Computed values

| formula | symmetry | theory | result |
|---|---|---|---|
| Ca3(BH4)3(BO3) | Cmc21 | r2SCAN shifted to the HSE06 gap | refractive index at 589 nm for light polarized along a 1.69; RI at 589 nm (along b) 1.67; index of refraction along c at a wavelength of 589 nm 1.68 |
| Ba2ScGaSe5 | Cmc21 | r2SCAN+rVV10 shifted to the HSE06 gap | refractive index at 589 nm for light polarized along a 2.83; RI at 589 nm (along b) 2.70; index of refraction along c at a wavelength of 589 nm 2.73 |
| CuGaHfSe3 | Cmcm | r2SCAN shifted to the HSE06 gap | refractive index at 589 nm for light polarized along a 3.81; RI at 589 nm (along b) 3.60; index of refraction along c at a wavelength of 589 nm 4.09 |
| Sc2O2BrCl | Pmm2 | r2SCAN+rVV10 shifted to the HSE06 gap | refractive index at 589 nm for light polarized along a 2.02; RI at 589 nm (along b) 1.87; index of refraction along c at a wavelength of 589 nm 1.94 |
| RbMnRu2O8 | P-1 | r2SCAN shifted to the HSE06 gap | refractive index (589 nm, 48° from c) 2.82; index of refraction at 589 nm along a principal axis tilted 32° from b 3.45; n (λ = 589 nm, E at 45° to a) 5.07 |
| Fr2PdI2Cl4 | I4/mmm | r2SCAN+rVV10 shifted to the HSE06 gap | n⊥c (λ = 589 nm) 2.19; index of refraction along c at a wavelength of 589 nm 3.66 |
| Ba2HfMoO6 | I4/mmm | r2SCAN+U shifted to the HSE06 gap | n⊥c (λ = 589 nm) 2.35; index of refraction along c at a wavelength of 589 nm 2.29 |
| CsTmO2 | R-3m | r2SCAN shifted to the HSE06 gap | n⊥c (λ = 589 nm) 1.96; index of refraction along c at a wavelength of 589 nm 1.91 |